{"compound": "cubic TiN", "space_group": "Fm-3m, #225", "system": "point defect B_i, most stable site, B next to 3 N and 1 Ti", "method": "r2SCAN meta-GGA", "shortest B-N distance [Å]": 1.52, "shortest B-Ti distance [Å]": 1.96, "distance of B from the nearest ideal Ti site [Å]": 1.46}
{"compound": "hexagonal TaN", "space_group": "P-6m2, #187", "system": "migration of the B interstitial, at rest B takes a site of N and pushes that atom out, at the highest saddle for diffusion in three dimensions, B next to 1 N and 2 Ta", "method": "r2SCAN meta-GGA", "shortest B-N distance [Å]": 1.50, "shortest B-Ta distance [Å]": 1.92, "distance of B from the nearest ideal Ta site [Å]": 1.51, "length of B's hop [Å]": 1.65}
{"compound": "AlN", "space_group": "P63mc, #186", "system": "ordered substitutional alloy with B occupying 1/6 of the Al sites, wurtzite structure, neutral Al5BN6 cell of symmetry P31m, in tension along [0001], other stresses relaxed", "method": "r2SCAN meta-GGA", "shortest B-N distance (among the unstrained crystal's neighbours, at the highest stress) [Å]": 1.61, "longest B-N distance (among the unstrained crystal's neighbours, at the highest stress) [Å]": 1.92, "shortest Al-N distance (among the unstrained crystal's neighbours, at the highest stress) [Å]": 1.86, "longest Al-N distance (among the unstrained crystal's neighbours, at the highest stress) [Å]": 2.03}